NiAs-type RhTe, wavelength: 633, thickness: 10 by PBEsol, for the best-conducting or the mean polarisation => lowest plasmon excitation energy (polarization-averaged or polarized along the best-conducting direction) 22.67 eV
Mg₃Pt₃Ge₂Sb (I-4m2) by r²SCAN, for the best-conducting or the mean polarisation => lowest plasmon excitation energy (polarization-averaged or polarized along the best-conducting direction) 16.18 eV
Pt₂Al₃Si (Pn-3m) by r²SCAN, for the best-conducting or the mean polarisation (remark: above a zero of ε1 at 2.65 eV that is too damped to count) => lowest plasmon excitation energy (polarization-averaged or polarized along the best-conducting direction) 18.28 eV
KNa2Bi3 (Pmmm) by r²SCAN+rVV10, for the best-conducting or the mean polarisation => lowest plasmon excitation energy (polarization-averaged or polarized along the best-conducting direction) 3.66 eV
Hf₆Cu₈Be₁₅ (Fm-3m) by r²SCAN, for the best-conducting or the mean polarisation (remark: above a zero of ε1 at 1.04 eV that is too damped to count) => lowest plasmon excitation energy (polarization-averaged or polarized along the best-conducting direction) 19.28 eV
Li2PtGa2 (R-3m) by r²SCAN, for the best-conducting or the mean polarisation => lowest plasmon excitation energy (polarization-averaged or polarized along the best-conducting direction) 14.94 eV
AlI₅ (P6₃/mcm) by r²SCAN, for the best-conducting or the mean polarisation => lowest plasmon excitation energy (polarization-averaged or polarized along the best-conducting direction) 2.70 eV
SrSnBi₂ (P4/mmm) by r²SCAN, for the best-conducting or the mean polarisation => lowest plasmon excitation energy (polarization-averaged or polarized along the best-conducting direction) 12.44 eV